Simulation summary

BiNaSSe in R3m by DFT-LDA → calculated band-gap energy 1.13 eV
Cu₂Ge₄VZr in P4mm by DFT-LDA (remark: doubtful: it includes the strain energy of another functional's geometry) → ΔEf -0.36 eV/atom
GeLaOPd in P4/nmm by optPBE-vdW → ΔEf -1.58 eV/atom
CrZr₅ in P4/mmm by r2SCAN+rVV10 → net magnetization 0.44 μB per atom
MnRuNiAl in F-43m, +1.5% uniaxial strain along [001] by GGA-PBEsol (remark: without LO-TO splitting) → highest Γ-point phonon frequency 329 cm-1
AsCo₄S₄Sb₃ in P1 by HSE → calculated band-gap energy 1.42 eV
CaRuZn in Imma by HSE → cell volume per atom 18.2 Å³/atom
Br₄K₂O₂Os in I4/mmm by MACE-MPA-0+D3(BJ) (machine-learned potential) → maximum zone-centre vibrational frequency of the computational cell 898.7 cm-1
HfTa2Zr3N6 in P-6m2, on the lattice of HfTa2Nb3N6 by r²SCAN (remark: doubtful) → phonon contribution to the c-axis resistivity at 300 K 23.38 micro-ohm cm
TiCoIrSn in I-4m2 by r2SCAN+rVV10 (remark: doubtful: the average over energy may be far from the value at the Fermi level itself, and can even change the other way) → average DOS within approximately ±0.2 eV of the Fermi level 0.402 states/eV per atom, mean Fermi velocity ⟨vF⟩ 2.077 10⁵ m/s
Hg₃MgSeTe₃ in Pmm2 by MN15 → calculated min. direct gap 1.443 eV
K₂O₅SSe in P1 by DD-r2SCANH → calculated band-gap energy 7.92 eV